First-principles data

When the (0001) face of 1T-titanium diselenide is calculated with r²SCAN, the work function φ is 5.5 eV.

When the (1 1 0) face of triclinic AuSc3O6 [P-1, triclinic] is calculated with r²SCAN, the IP is 6.7 eV.

When trigonal NaCu2Te2 [P-3m1, trigonal] is calculated with LDA, the ΔEf is -0.3 eV per atom.

We ran r²SCAN on Cs3Cr2Br9 [P63/mmc] and found that its net magnetic moment μ is 0.0 μB/atom.